First-principles data

Calculations on a neutral missing Te atom (v(Te)) in Ga2TeSe2 (No. 109) (μ_Te at the Te-rich limit) with r2SCAN+rVV10 yield a defect formation energy of 2.22 eV.
Calculations on the (100) facet of calcium tungsten oxide (Ca2WO5) (No. 5) (outermost layer O, subsurface Ca) with r²SCAN yield a surface energy of 1.00 J/m2.
With r²SCAN, we obtain for the (0001) facet of BaCa2Mg9 intermetallic (No. 166) (outermost layer Ca, subsurface Mg) a work function of 3.15 eV.
Calculations on substitutional N on the Se site (N(Se)) in In2TeSe4 (No. 87) with HSE yield a transition level above valence band (+1/0) of 0.30 eV, a transition level below conduction band (+1/0) of 1.75 eV, a transition level above valence band (0/-1) of 0.73 eV and a transition level below conduction band (0/-1) of 1.32 eV.
With r2SCAN+rVV10 with HSE06 band edges, we obtain for a missing Te atom (v(Te)) in mercury beryllium telluride (Hg2BeTe3) (No. 36) (on the 8b lattice site at 0.15, 0.19, 0.39) a zero phonon line (hole capture at charge -2) of 0.63 eV, a relaxation energy (hole capture at charge -2) of 0.19 eV, an emission peak if radiative (hole capture at charge -2) of 0.45 eV and an emission width at 300 K (hole capture at charge -2) of 0.23 eV.
Calculations on a missing Ti atom (v(Ti)) in barium magnesium titanium nitride (BaMg3TiN4) (No. 8) with r2SCAN with HSE06 band edges (remark: further charges may be stable) yield a unpaired electrons (charge +2) of 0.00, a unpaired electrons (charge +1) of 1, a unpaired electrons (charge -2) of 2, a unpaired electrons (charge -3) of 1 and a unpaired electrons (charge -4) of 0.00.
Calculations on the (10-11) facet of strontium zirconium arsenide (SrZrAs2) (No. 166) (outermost layer half a plane of Sr, subsurface As) with r2SCAN+rVV10 yield a tensile surface stress averaged over directions of 0.6 N/m.
Calculations on a dilute Au impurity in tantalum sulfide (Ta3S2) (No. 39) with r²SCAN (remark: it replaces S; with a chemical potential of -2.18 eV for the replaced atom) yield a heat of solution from its element of 0.95 eV.
With r²SCAN, we obtain for B(i) migration in β-Si3N4 (q = -1) (remark: this method missed its lab check) a migration barrier (along [0 0 1]) of 0.86 eV.
Calculations on the (110) facet of SmZn intermetallic (No. 221) (outermost layer SmZn, subsurface SmZn) with r²SCAN yield an outer atoms move out from slab middle (Sm) of 0.00 Å and an outer atoms move out from slab middle (Zn) of -0.18 Å.
Calculations on substitutional N on the O site complexed with substitutional N on the O site (N(O)–N(O)) in ZrSiO4 (No. 141) with HSE (remark: N_O–N_O(+4) may not be converged; the host may rearrange around N_O–N_O(+4)) yield a net spin moment (charge +4) of 0 μB.
With PBE0, we obtain for substitutional Ta on the Zr site complexed with substitutional Ca on the Zr site (Ta(Zr)–Ca(Zr)) in monoclinic ZrO2 (remark: the host may rearrange around Ca_Zr–Ta_Zr(+1); the host may rearrange around Ca_Zr(0)) a binding energy (positive if they attract) (Ca_Zr(0) + Ta_Zr(+1) → Ca_Zr–Ta_Zr(+1)) of 0.18 eV.